Simulation summary

With HSE06, we obtain for Li2Ag4Be3Ge3S12 [Pc] a calculated electronic band gap of 3.14 eV. With HSE06, we obtain for Y2Zr2O7 [Fd-3m] a smallest vertical energy difference, up to 5 eV, between the electron band and the next band near the conduction band edge in HSE06 of 1.93 eV.